First-principles data

crystal; symmetry; system; method; remark; result
substrate-free HfO₂ film with a thickness of 5 cation layers, cut parallel to the (111) plane of the polar Pca21 crystal; -; polar axis along c, under -1.5% biaxial strain, clean surfaces; PBEsol on r²SCAN+rVV10 geometries; "not checked against measurements; includes the effect of the field from its faces' net charge"; "surface excess energy per unit area, averaged over both sides and referenced to the equally strained crystal 1.365 J/m²; energy relative to the unstrained bulk monoclinic (P21/c) phase 451.2 meV per cation"
gallium nitride (GaN); -; Ge–F defect pair (Ge_Ga–Fᵢ), lowest formation energy configuration for each q; hybrid DFT (HSE06); not checked against measurements; "ΔE^f (q = 0, hydrostatic, ΔV/V_0 = -1.5%) 124 meV; ΔE^f (q = 0, hydrostatic, ΔV/V_0 = +1.5%) -118 meV; ΔE_form (-2% biaxial strain, (001) plane, q = 0) 266 meV; ΔE_form (+2% biaxial strain, (001) plane, q = 0) -243 meV; formation energy at -1% strain under [100] uniaxial stress relative to the unstrained crystal, charge state 0, energetically most favourable orientation 41 meV; formation energy at +1% strain under [100] uniaxial stress relative to the unstrained crystal, charge state 0, energetically most favourable orientation -43 meV"
hydroxylated α-cristobalite SiO₂(101) with 4.9 single silanols per nm², after adsorption of 2.5 HCl per nm²; -; removal of one surface atom as H2O(g), A = 1.63 nm² per surface cell; rev-vdW-DF2//r²SCAN+rVV10; "not checked against measurements; an upper bound"; ΔE_removal at the most favorable site found, with any ligands drawn from the surface 0.78 eV
Al(CH₃CH(CH₂)CH₃)2Cl on Al/Rh-terminated RhAl(110); -; -; optB88-vdW//rev-vdW-DF2; "the same calculation in rev-vdW-DF2 missed its lab check; an adsorbate has partly split"; "binding energy to the surface (negative if bound) -2.16 eV; ΔE_form (ref. Al(s), CH₄(g), HCl(g), H₂(g)) 1.62 eV"
pristine Ir(111); -; N atom (bonded to N and C, and to Ir of the surface) of intact adsorbed benzotriazole, adsorbed at a surface density of 0.98 × 10¹⁴ per cm²; RPBE ΔSCF on r²SCAN+rVV10 geometries; not checked against measurements; core-level N 1s binding-energy shift (relative to N bonded to N and C in gaseous benzotriazole, after adding the adsorbate-free surface's work function) -0.97 eV
intermediate in the aqueous cleavage of the Si-Cl bond of Si(OSiH3)3-Cl (a cluster model of SiO2 with leftover Cl) by F⁻; -; "3 further explicit waters, etchant at 1 mol/L, associative path; at this point: adduct"; B3LYP-D4/C-PCM; -; "Si–Cl(leaving group) distance 2.408 Å; Si–F distance to the incoming group 1.728 Å; angle of the new bond relative to the bond to the leaving group 179 deg"
phosphosilicate glass with one P to eight Si (modelled as Si32P4O74); -; reaction Si-O + H2 → Si-H + H-O of one molecule with one Si-O bond, at one 1.63 Å bond picked for a low transition state, with the attacked Si bonded to 4 O, and the leaving O to 2 Si at an angle of 127° to the bond; r²SCAN+rVV10; "this method missed its lab check on reaction energies; the glass is a bond-switching model"; "reaction free energy (25 °C, 1 bar of each gas) 1.46 eV; reaction free energy (400 °C, 1 bar of each gas) 1.91 eV; reaction free energy (900 °C, 1 bar of each gas) 2.50 eV"
gaseous GeCl(NCMe); -; name: (acetonitrile)chlorogermanium; ωB97M-V//ωB97X-D3(BJ); not checked against measurements; AIE 5.96 eV
SiMe2(NMe2)2 adsorbed on bare monoclinic WO3(001); -; molecular adsorbate, areal density 0.92 nm⁻²; r²SCAN+rVV10; the gap nearly closes, so it's sensitive to the cell and method; "shortest H-W bond length between adsorbate and surface 2.59 Å; largest Si-N bond length change, adsorbed minus free molecule 0.022 Å; largest Si-C bond length change, adsorbed minus free molecule -0.017 Å"
diamond-cubic Ge; Fd-3m; interstitial H next to interstitial O, at the measured lattice, charge +1, C2 symmetry, local vibrational mode: the 3rd highest of 5; DFT (r2SCAN); -; "KE(defect O)/KE(mode) 0.86; KE(defect H)/KE(mode) 0.06; mode KE fraction on one Ge at 1.90 Å from defect O (higher of 2 values) 0.04; kinetic energy fraction of the mode localized on the smaller contributor of the 2 Ge neighbors at 1.90 Å from the defect O 0.04; angular deviation from ⟨111⟩ of the motion of the oxygen atom in the defect 0 deg"
Ga₂O₃ (amorphous); -; "O atom (bonded to 3 Ga; 3.59 Å from the defect) at an O vacancy holding two H (charge +2; as one H on metal and a hydroxyl; the missing O was bonded to 3 Ga; nearest metals Ga at 1.8 Å, Ga at 1.9 Å, Ga at 2.2 Å, Ga at 2.8 Å and Ga at 2.9 Å)"; DFT (r2SCAN); "such values missed their lab check; a learned potential made the glass"; "C_Q (e²qQ/h) of ¹⁷O -3.26 MHz; electric field gradient asymmetry parameter 0.74"
amorphous hydrogenated silicon carbonitride (a-SiCN:H) containing 39 at.% hydrogen (Si₃₆N₂₂C₂₈H₅₄ model); -; reaction Si-CH3 + H2O → Si-OH + CH4 of one molecule with one Si-CH3 bond, scissile bond of 1.87 Å chosen to give a low-energy transition structure, attacked Si center bearing 2 N and 2 C, departing C bearing 3 H and 1 Si, angled 109°, 110° and 114° from that bond; r²SCAN on r²SCAN+rVV10 geometries; "barely checked against measurements; the glass is a bond-switching model; probably about 0.2 eV too low, to judge by coupled cluster on molecules"; "transition state energy E_TS (referenced to the free gas and pristine glass) 1.53 eV; activation energy relative to the molecule's lowest-energy state next to the bond 1.93 eV"
the gas-phase dissociation SnCl(OH)2 → Sn(OH)2 + Cl; -; -; ωB97M-V//ωB97X-D3(BJ); not checked against measurements; dissociation energy at 0 K 1.82 eV
bare Si(100), with buckled dimers (p(2×2)) versus methylated amorphous SiO2 (a model of SiOCH), with 2.8 Si-CH3 and 1.4 OH per nm²; -; initial uptake of B2H6 with no inhibitor, gas-phase precursor at a pressure of 10 Pa; transition-state theory on HSE06-D3(BJ)//r²SCAN+rVV10 (no better than guessing on published processes); "r2SCAN+rVV10 missed its lab check on sticking probabilities; first steps on ideal surfaces, not a film's selectivity; one patch of a glass that a learned potential made; the limits are for a further step that takes 1 s or no time; the slab may have a lower form; this approach missed its lab check on selectivity; uptake on bare Si may be too low"; "log10(uptake rate on bare Si / uptake rate on SiOCH) at 400 °C (lower bound) 6.9; log10(uptake rate on bare Si / uptake rate on SiOCH) at 500 °C (lower bound) 4.3; log10(uptake rate on bare Si / uptake rate on SiOCH) at 600 °C (lower bound) 2.3; upper limit on the base-10 logarithm of the ratio of precursor uptake rates on bare silicon versus SiOCH at 400 °C 8.3; upper limit on the base-10 logarithm of the ratio of precursor uptake rates on bare silicon versus SiOCH at 500 °C 7.1; upper limit on the base-10 logarithm of the ratio of precursor uptake rates on bare silicon versus SiOCH at 600 °C 6.3"
amorphous ternary oxide containing gallium and zinc in a mole ratio of 1 to 2; -; "O atom (bonded to 2 Ga and 1 Zn; 1.95 Å from the defect) at interstitial H (charge -1; as a hydroxyl; nearest metals Zn at 2.5 Å, Zn at 2.7 Å, Zn at 2.8 Å, Ga at 2.9 Å and Ga at 3.0 Å)"; DFT (r2SCAN); "not checked against measurements; a learned potential made the glass; it may ionize in a larger cell; metals trap two of the electrons, and in HSE06 such forms are almost never as stable as charge +1; without the cell's charged background, about 0.2 eV higher per unit of positive charge; with the core hole its sign may differ"; "O 1s binding energy shift in the initial-state approximation, relative to the O mean in the pristine film -0.01 eV; initial-state ΔBE(O 1s) vs. the same atom without the defect 0.15 eV"
beta-Si3N4; P63/m; C on N's site next to a vacancy of N, charge -1, spin 1/2, on the N site with 3 Si at a mean 1.73 Å and the N site with 3 Si at a mean 1.74 Å, about Cs symmetry, nucleus: N with 3 Si at 1.73 to 1.74 Å, 4.16 Å from the atom with the most spin, mean of 2 alike; DD-PBE0 on HSE06 geometries; -; "a_iso(¹⁴N) 2.19 MHz; dipolar hyperfine coupling T of ¹⁴N (A∥ = A_iso + 2T) 0.20 MHz; ¹⁴N NQCC -2.36 MHz; Voronoi spin population of the atom 0.004 electrons"